HSE gives a (001) thin film of SnTiZr (roughly 8 angstroms thick, using the ordered phase's crystallographic axes, outermost tin atoms replaced by silicon) a work function of 3.3 eV. HSE predicts that the (010) surface of Ru2Co2NiAl5 (space group Amm2) (6.1 Å film) has a density of states within about 0.2 eV of the Fermi level of 0.302 states/eV per atom, a spin polarisation near the Fermi level of 9.12 % and a largest spin moment on one atom of 1.827 μB.